Crystal  Space group  Theory  Density of states within about 0.2 eV of the Fermi level [states/eV per atom]
HfPd3Au2  Cmmm  PBEsol+SOC  0.340